DFT results

crystal, symmetry, system, expt., method, result
tantalum tungsten sulfide (TaWS4), P-6m2, -, -, PBE+D3(BJ), unit-cell edge length a 3.227 Å; c-axis lattice parameter 12.03 Å
ordered Si0.5Ge0.25Sn0.25, R3m, -, -, GGA-PBE, unit-cell edge length a 4.112 Å; c-axis lattice parameter 20.34 Å; ρ_calc 4.140 g cm⁻³; mean nearest-neighbour (NN) spacing 2.477 Å; minimum interatomic distance excluding H atoms 2.421 Å
YSc2N3, I4/mmm, "Mg substituting for Sc, 1 in 10", -, GGA-PBEsol, unit-cell edge length a 3.273 Å; c-axis lattice parameter 13.80 Å; mean dopant-site bond length (CN = 6) 2.365 Å; relative change in volume per atom 0.013 %
molybdenum tetraboride, Immm, -, MoB4 (hexagonal): density 6.18 g/cm³ (theoretical density from lattice), GGA-PBE, unit-cell edge length a 2.961 Å; length of lattice vector b 4.979 Å; c-axis lattice parameter 5.774 Å; ρ_calc 5.431 g cm⁻³; mean nearest-neighbour (NN) spacing 1.865 Å; shortest interatomic distance d_min 1.779 Å
Ga6P5As, P3m1, "Ge substituting for P (site 5 of 5), 5% Ge", -, r²SCAN, unit-cell edge length a 3.869 Å; c-axis lattice parameter 19.22 Å; mean dopant-site bond length (CN = 4) 2.414 Å; relative change in volume per atom 0.549 %
Lu-La-Pt-Bi compound LuLaPt2Bi2, R3m, "Pb at the Bi position (4-fold site), 12.5% Pb doping", -, GGA-PBE, unit-cell edge length a 4.801 Å; c-axis lattice parameter 23.91 Å; mean dopant-site bond length (CN = 4) 2.889 Å; relative change in volume per atom 0.120 %
ordered Sn0.5Ge0.5O2, Cmmm, "P at the O position (next to 1 Ge and 2 Sn), 1-in-16 replacement", -, GGA-PBEsol, unit-cell edge length a 6.458 Å; length of lattice vector b 6.773 Å; c-axis lattice parameter 3.193 Å; mean dopant-site bond length (CN = 3) 2.362 Å; relative change in volume per atom 7.777 %
GeSi2N4, R3m, -, -, GGA-PBE, unit-cell edge length a 5.616 Å; c-axis lattice parameter 13.83 Å